Calculated properties

ωB97M-V//ωB97X-D3(BJ) predicts that GeBr4⁻(g) → GeBr3(g) + Br⁻(g) (remark: not checked against measurements) has an energy change on dissociation at 0 K of 2.00 eV.
ωB97M-V//ωB97X-D3(BJ) predicts that ZrFCl2⁺ formation from gaseous ZrFCl3⁺ by neutral loss of Cl (remark: not checked against measurements) has an energy change on dissociation at 0 K of 1.48 eV.
ωB97M-V//ωB97X-D3(BJ) predicts that the gas-phase dissociation ZrMe3⁺ → ZrMe2 + CH3⁺ (remark: not checked against measurements; a ground state's spin is unsure) has an energy change on dissociation at 0 K of 6.68 eV.
ωB97M-V//ωB97X-D3(BJ) gives the gas-phase dissociation Sb(NMe2)3⁺ → Sb(NMe2)2⁺ + NMe2 (remark: not checked against measurements) an energy change on dissociation at 0 K of 1.28 eV.